α-Ga2O3, Ni substitutional on Ga (NiGa), defect charge -1, spin moment 2 μB, concentration 1·10²⁰ cm⁻³, neglecting scattering by free electrons and holes; r2SCAN + T-matrix and Boltzmann transport (remark: this method missed its lab check on dopants that give free carriers; the defect's scattering is probably a little low; leaves out scattering by the defect's spin or reorientation); lattice thermal conductivity at 300 K (perpendicular to c) 15.8 W/(m K); lattice thermal conductivity at 300 K (along c) 16.7 W/(m K)
B1 MgO, interstitial Fe atom (Fe_i), defect charge +3, spin moment 5 μB, concentration 1·10²⁰ cm⁻³, neglecting scattering by free electrons and holes; HSE06 (partly with r2SCAN force constants) + T-matrix and Boltzmann transport (remark: the same calculation in r2SCAN missed its lab check on dopants that give free carriers; the defect's scattering is probably a little low; leaves out scattering by the defect's spin or reorientation); lattice thermal conductivity at 300 K (with only the defect's force-constant change, as if it had no mass) 30.6 W/(m K)
ZnInGaO4 (space group R3m), Er on Zn's site, ordered model, charge +1, no free-carrier scattering, 1e20 defects/cm³; HSE06 (partly with r2SCAN force constants) + T-matrix and Boltzmann transport (remark: the same calculation in r2SCAN missed its lab check on dopants that give free carriers; the defect's scattering is probably a little low; the real, disordered material conducts heat much less well); lattice thermal conductivity at 300 K (along c) 13.9 W/(m K)